Computed values

O vacancy near the interface of the (001) face of monoclinic ZrO$_2$ on amorphous SiO$_2$, site bonded to 2 Zr atoms, 0.8 Å on the monoclinic ZrO$_2$ side of interface 2
functional: DFT-r2SCAN
remark: one site in one model; shallow levels aren't counted
stable charge with the Fermi level at the VBM of monoclinic ZrO2: 2 e
stable charge with the Fermi level at the CBM of monoclinic ZrO2: 0.00 e